| crystal | symmetry | case | method | remark | ionization potential [eV] |
|---|---|---|---|---|---|
| Mo$_{2}$S$_{2}$SeTe | - | free-standing 2D crystal | HSE06 | doubtful | 5.46 |
| (010) GaAl$_{2}$PSb$_{2}$ surface | Cm | 8.4 Å film | r²SCAN | - | 5.25 |
| (010) anticotunnite lithium oxide surface | - | 4.6 Å film | PBEsol+D3 | - | 3.84 |
| (010) tellurium dioxide surface | Fdd2 | 7.9 Å film | PBEsol+D3(BJ) | - | 5.66 |
| (100) germanium surface | P4$_{3}$2$_{1}$2 | 5.9 Å film, hydrogen-capped | optB88-vdW | - | 5.31 |
| RbNaCdO$_{2}$ | - | slab model of the (001) surface, about 7 Å thick (on the ordered crystal's own axes), with Tl for the outermost Rb | HSE06 | - | 4.81 |
| (10-11) Sr$_{2}$CN$_{2}$F$_{2}$ surface | P-3m1 | 9.6 Å film | SCAN+rVV10 | - | 4.84 |
| (010) RhAsTe surface | Pca2$_{1}$ | 12.3 Å film | PBEsol | - | 4.93 |
| Al3PAs2 | C2 | (100) surface, 11.9 Å film | r²SCAN | - | 5.70 |
| Ge$_{2}$SeTe | R3m | free-standing 2D crystal, 1 layer | vdW-DF-cx | doubtful | 4.04 |
| (100) CdZnS$_{2}$ surface | Pmn2$_{1}$ | 3.9 Å film | PBEsol | - | 6.20 |
| MgO2 | Pa-3 | (110) surface, 5.1 Å film | HISS | - | 6.46 |
| (001) Sr$_{2}$SnS$_{3}$ surface | C2/c | 15.9 Å film | SG4 | - | 3.44 |
| GaAlAsSb | Pmm2 | (100) surface, 14.6 Å film | r²SCAN | - | 4.90 |
| Pb2CdS3 | Imm2 | (100) surface, 4.2 Å film | r²SCAN | - | 5.31 |
| (010) CdZn$_{2}$Se$_{3}$ surface | Cc | 12.3 Å film | HISS | - | 6.56 |
| (10-10) Zn$_{6}$S$_{5}$Se surface | P31m | 11.4 Å film | HSE06 | - | 6.72 |
| LuAgTe2 | P-421m | (101) surface, 7.7 Å film | AM05 | - | 5.22 |
| (010) Sr$_{5}$CaO$_{6}$ surface | C2/m | 10.8 Å film | PBEsol | - | 3.11 |
| (11-20) RbScS$_{2}$ surface | R-3m | 7.6 Å film | WC | - | 4.18 |
| (010) Pb$_{2}$SeTe surface | Pmn2$_{1}$ | 12.6 Å film | PBEsol | - | 4.43 |
| ScSbSe$_{2}$Te | Cm | free-standing 2D crystal, 2 layers | r2SCAN+rVV10 | doubtful | 4.80 |
| (100) Rb$_{2}$HOCl surface | P2$_{1}$/m | 12.5 Å film | PBEsol+D3(BJ) | - | 4.19 |
| CsRbOsO4 | I-4 | (100) surface, 13.2 Å film | mBEEF | - | 4.32 |